{"compound": "RbCo(SeO4)2", "space_group": "P-1, No. 2", "method": "r²SCAN+U", "unsigned quadrupole coupling constant (QCC) of Co [MHz]": 217, "highest zero-field quadrupole resonance frequency of the Co nuclei [MHz]": 46.6, "electric field gradient Vzz at Se [×10²¹ V/m²]": -6.38, "quadrupole asymmetry parameter for selenium": 0.23}
{"compound": "Li2TlYBr6", "space_group": "R3, No. 146", "method": "r²SCAN+rVV10", "nearest-neighbour Li–Br distance [Å]": 2.67, "nearest-neighbour Y–Br distance [Å]": 2.80, "nearest-neighbour Tl–Br distance [Å]": 3.16}